Computed values

* ordered Mg0.5Zn0.5O [C2/m], neutral missing Zn atom (v_Zn), relative to the pure elements, supercell of 48 atoms: r2SCAN (remark: doubtful) E_form 4.98 eV